Crystal  Case  Method  Remark  Result
uncovered GaAs(110)  band of the antisymmetric deformation of CH3 bonded to N (3 modes per cell) at the reacting site after the step SiMe3(NMe2) → SiMe3* + NMe2*, supercell cross-section 1.4 nm²  DFT (PBEsol)  the product may have lower forms  harmonic band position averaged over modes with intensities as weights 1422 cm-1
Si3H8 adsorbed on Si-terminated MnP-type RhSi(011) (axes b < a < c) precovered with 4.4 CH2CHCH2 per nm²  cell cross-section 1.58 nm^2  RPBE//rev-vdW-DF2  the same calculation in rev-vdW-DF2 missed its lab check on clean surfaces  E_ads (negative if bound) 0.49 eV
short-circuited IrO2(100)/Pca2_1-Hf0.5Zr0.5O2(001)/IrO2(100) heterostructure with each electrode terminated by its O plane  8 cation planes thick, ordered alloy, rutile IrO2 strained to fit the film, abrupt single-domain model, polarization counted from cubic fluorite, with 1/2 N added for each outermost cation at its top interface, polarized away from the top interface  r2SCAN+rVV10  not checked against measurements; an electrode reconstructed; the reference film became distorted at an interface  electron barrier shift ΔΦe at the upper interface (nonstoichiometric minus stoichiometric) -0.63 eV
α-cristobalite SiO2(101) at a hydroxyl coverage of 4.9 nm⁻² (one OH per silanol Si)  reaction Ge-O-H* + ZnEt2 → Ge-O-ZnEt* + C2H6 (next cycle's ligand exchange; following O-H* + GeCl4 → O-GeCl3* + HCl and then O-GeCl3* + H2O → O-GeCl2(OH)* + HCl and then O-GeCl2(OH)* + H2O → O-GeCl(OH)2* + HCl and then O-GeCl(OH)2* + H2O → O-Ge(OH)3* + HCl; the grafted Ge is bonded to one O of the surface), slab area 1.63 nm² per cell  HSE06-D3(BJ)//r2SCAN+rVV10  -  calculated pre-reaction bandgap of the thin slab with surface states included 7.56 eV; highest occupied level of the slab relative to the vacuum level before the reaction -9.00 eV; pre-reaction slab LUMO (vs. vacuum) -1.44 eV; calculated band gap Eg of the thin slab with surface states at the transition-state geometry 5.26 eV
amorphous 1:4:1 indium-gallium-zinc oxide  Ga atom (bonded to 5 O; 3.79 Å from the defect) at interstitial H (charge +1; as a hydroxyl; nearest metals Ga at 2.5 Å, Ga at 2.6 Å, Ga at 2.6 Å, Ga at 3.1 Å and Ga at 3.2 Å)  r2SCAN meta-GGA  such values missed their lab check; a learned potential made the glass  ⁷¹Ga quadrupole coupling constant (C_Q) 11.1 MHz; quadrupolar asymmetry 0.85
low-density amorphous InGaZnO4 (5.24 g/cm³)  In atom (bonded to 4 O; 3.17 Å from the defect) at an O vacancy with one H 3.1 Å away (charge -1; as H on metal; the missing O was bonded to 1 In, 2 Ga and 1 Zn; the metals nearest to the vacant site are Zn at 1.6 Å, In at 2.0 Å, Ga at 2.3 Å, In at 3.2 Å and Ga at 3.4 Å)  HSE06 on r2SCAN geometries  such values missed their lab check, which had only other elements; a learned potential made the glass; it may ionize in a larger cell; metals trap two of the electrons, and in HSE06 such forms are almost never as stable as charge +1  C_Q(¹¹⁵In) 259 MHz
In-Ga-O in the amorphous phase (In:Ga at. ratio 1:2)  metal with a share of the trapped electrons at an O vacancy (charge 0)  HSE06 on r2SCAN geometries  such values missed their lab check, which had only other elements; a learned potential made the glass; some sites may ionize in a larger cell; some sites include a lasting rearrangement of the glass  mean absolute ¹¹⁵In NQCC (C_Q) for the 5 sites with 5 O in the first coordination shell 289 MHz
Ga-Zn-O in the amorphous phase (Ga:Zn at. ratio 1:5)  Zn atom (bonded to 4 O; 3.79 Å from the defect) at an O vacancy (charge 0; the missing O was bonded to 1 Ga and 2 Zn; nearest metals Zn at 1.6 Å, Zn at 1.6 Å, Ga at 1.6 Å, Zn at 3.2 Å and Zn at 3.4 Å)  LAK on r2SCAN geometries  such values missed their lab check; a learned potential made the glass  C_Q (e²qQ/h) of ⁶⁷Zn -15.8 MHz
β-Si3N4(0001) with 6.0 NH2 and 6.0 NH per nm²  O atom (in C5H13O2Si; bonded to C and Si; one of 2 alike) of the adsorbed product of the step N-H* + Si(nPr)(OMe)3 → N-Si(nPr)(OMe)2* + MeOH, coverage 0.67 per nm²  r2SCAN ΔSCF on r2SCAN+rVV10 geometries  not checked against measurements; the product may have lower forms  initial-state part of the O 1s shift (relative to O bonded to C and Si in gaseous Si(nPr)(OMe)3) -0.43 eV
S at the coincidence interface of Mo(110) with two sheets of graphene  one solute atom per 1.12 nm², matched at 16:22 surface cells, rotated by 6.2°, graphene strained by -0.1% and -2.6%  r2SCAN+rVV10  not checked against measurements; an idealized interface, with no sites tried inside the graphene  free-surface segregation energy from a substitutional site in bulk Mo (negative if bound) (solute on the graphene fracture surface) 1.02 eV
single-atom Ti adsorbate on free-standing monolayer 2H-WSe2 at −2% biaxial strain  -  HSE06 hybrid DFT  the same atoms are lower as another defect; such values missed their lab check  trap level Et − Ev (+1/0) 1.25 eV; trap depth Ec − Et (+1/0) 0.90 eV; CTL (+1/0) w.r.t. vacuum -4.15 eV; trap level Et − Ev (0/-1) 2.43 eV; trap depth Ec − Et (0/-1) -0.28 eV; CTL (0/-1) w.r.t. vacuum -2.97 eV
W(001)/orthorhombic Hf0.5Zr0.5O2/W(001) stack with 6.0 extra O atoms per nm²  O atom (bonded to 2 Zr at 2.11 to 2.18 Å and 1 W at 2.11 Å; 1.8 Å from the defect's centre; 2.0 Å into the orthorhombic Hf0.5Zr0.5O2 from the electrode's outer plane that the polarization points towards) at an O vacancy (2.1 Å into the orthorhombic Hf0.5Zr0.5O2 from the electrode's outer plane that the polarization points towards) in a stack  PBEsol ΔSCF on r2SCAN geometries  atoms' shifts narrowly missed their lab check; one small model of the interface; the stack has a lower, rebuilt form  O 1s core-level shift (CLS) referenced to the same atom in the defect-free cell 0.30 eV; initial-state term of ΔEB(O 1s) relative to the same atom in the defect-free model 0.40 eV; ΔEB^final(O 1s), screening term only, vs. the same atom without the defect -0.10 eV